Calculated properties

r2SCAN molecular dynamics run on initially clean asymmetric-dimer Si(100)-p(2×2) with Cl added to a coverage of 8.5 × 10¹⁴ atoms/cm², recoil ejection of Cl from the surface, kick along the outward normal to the Cl atom, which has 1 Cl-Si bond to the surface and is outermost, 1.18 nm² cell at 0 K, one trajectory after a recoil of 4.509 eV, the departing fragment being the kicked atoms with any ligands that hung on them, less any that have broken away (remark: may be off, as the trajectory didn't conserve energy well) finished: total on-site magnetic moment of the departing fragment's atoms at 306.46 fs = 0.12 Bohr magnetons
r2SCAN meta-GGA run on a-In–Ga–Zn–O with cation ratio In:Ga:Zn = 2:1:3, O atom (bonded to 1 In, 1 Ga and 2 Zn; 2.50 Å from the defect) at an O vacancy with one H 2.6 Å away (charge -1; as H on metal; the missing O was bonded to 3 In and 1 Zn; the metals nearest to the vacant site are In at 1.8 Å, Zn at 2.3 Å, In at 2.3 Å, In at 2.6 Å and Zn at 2.8 Å) (remark: such values missed their lab check; a learned potential made the glass; it may ionize in a larger cell; metals trap two of the electrons, and in HSE06 such forms are almost never as stable as charge +1) finished: ¹⁷O quadrupole coupling C_Q (eQV_zz/h) = -2.87 MHz, asymmetry parameter of the nuclear quadrupole interaction = 0.32
r2SCAN+rVV10 run on 4H-SiC(0001):H, one H atom per outermost Si, reaction Si-H* + ZnEt2 → Si-ZnEt* + C2H6 (ligand exchange on a hydrogen-ended surface), 0.98 nm² supercell (remark: on the hexagonally stacked one of this polytype's two terraces) finished: saddle-point distance R(H···C) of the bond formed in the reaction = 1.76 Å, saddle-point distance R(Zn···Si) of the bond formed in the reaction = 2.67 Å, saddle-point distance R(Si···H) of the bond broken in the reaction = 1.97 Å, saddle-point distance R(Zn···C) of the bond broken in the reaction = 2.12 Å, transition-state ν_imag (lower bound) = 1120 cm^-1
DFT (PBEsol) run on NaCl-type Al0.67Sc0.33N with 2.08% Ca and 2.08% Si substitution on the cation sublattice, 0 GPa, Al30Sc16SiCaN48 quasirandom supercell, single configuration (remark: not checked against measurements) finished: cell length a = 4.226 Å
RPBE//r2SCAN+rVV10 run on Ge(111) with a full top-site H termination (one H per top Ge atom) after adsorbing 9.6 H per nm², 1.25 nm² surface cell (remark: a rebuilt layer, which a real surface needn't reach; r2SCAN+rVV10 missed its lab check on level shifts) finished: vacuum level shift relative to the unmodified surface, referenced to the electrostatic potential deep in the slab = 0.03 eV
RPBE run on Si dangling bond back-bonded to three O atoms near the SiO2/Si(001) interface, 3.1 Å into the amorphous SiO2 from interface 1, total charge 0, reaction: Si-Cl + H2O → Si-OH + HCl (remark: one path at one site in one model; the reactants have a lower arrangement; not checked against measurements) finished: reactant-state energy measured from the neutral passivated site and a gas-phase H2O molecule at infinite separation = 0.90 eV
r2SCAN meta-GGA run on bixbyite diindium trioxide (Ia-3), (Si_In + Ga_In) complex, charge +1, on the In site with 6 O at 2.13 to 2.23 Å, atom: O with 1 Si at 1.69 Å and 3 In at 2.37 to 2.50 Å, 1.7 Å from the defect finished: ground-state partial charge on oxygen from Bader analysis = -1.50 e, defect-induced change in the Bader charge on oxygen = -0.21 e
r2SCAN on r2SCAN+rVV10 geometries run on free-standing ZrO2 slab (parent phase: polar orthorhombic Pca21, orientation: (111), cation layers: 6), polar axis c, with 1 × (OH⁻ added on the positive face and H⁺ added on the negative face), doped with 1 Ge for Zr per 46 Å² cell, dopants in the outermost cation layer at the polarization's negative face (remark: the same calculation in r2SCAN+rVV10 missed its lab check; includes a lasting rearrangement of the host) finished: segregation energy of Ge from the film's middle, negative if favorable = -0.516 eV per Ge